Calculated properties

Calculations on aminated monoclinic HfO2(001), with 3.8 bridging NH2 and 3.8 bridging OH per nm², after adsorbing 1.9 HF per nm² (1.05 nm² cell) with r²SCAN+rVV10 (remark: a rebuilt layer, which a real surface needn't reach; the starting surface has a lower form) yield a Q_Bader (mean, before modification) of surface Hf that ends up bonded to 1 added F of 2.68 e, a mean atoms-in-molecules (AIM) Bader charge after the modification for surface Hf having 1 added F in its coordination shell of 2.73 e, a mean length of the intact back bonds to N, O before the modification (surface Hf bonded to 1 F of the added atoms) of 2.130 Å and a mean length of the intact back bonds to N, O after the modification (surface Hf bonded to 1 F of the added atoms) of 2.145 Å.
Calculations on monolayer H-terminated Si(111) (one H per top Si atom) after uptake of a further 1.7 H atoms per nm² (surface unit cell of 1.15 nm²) with r²SCAN+rVV10 (remark: a rebuilt layer, which a real surface needn't reach) yield a Q_Bader (mean, before modification) of surface Si that ends up bonded to 1 added H of -0.01 e, a mean atoms-in-molecules (AIM) Bader charge after the modification for surface Si having 1 added H in its coordination shell of 0.64 e, an initial mean bond distance to back-bonded Si neighbors, intact bonds, for surface Si that takes up 1 added H of 2.350 Å and a mean Si–Si back-bond length after modification, intact back bonds of surface Si bonded to 1 added H of 2.362 Å.